| Formula | Space group | System | Method | Remark | Result |
|---|---|---|---|---|---|
| Mg2CdHgTe4 | P3m1 | (11-20) surface, 11.4 Å film | HISS | - | calculated energy band gap 2.41 eV |
| Y2PdGa | P2_1/m | Cu on the Pd site (CuPd), 1 of 8 replaced | PBEsol | - | mean density of states in a window of roughly ±0.4 eV centred on EF 0.683 states/eV per atom |
| ordered In0.125Ga0.875Se0.5S0.5 | Pm | - | LDA | - | calculated largest energy gap near the Fermi level 1.021 eV; calculated energy gap between occupied and unoccupied states 1.021 eV |
| Ca2MgS3 | P-3m1 | Cl substituting for S (next to 6 Ca), 1 in 12 | HSE06 | doubtful | cell spin magnetic moment 0.500 Bohr magnetons; maximum local spin moment 0.022 Bohr magnetons |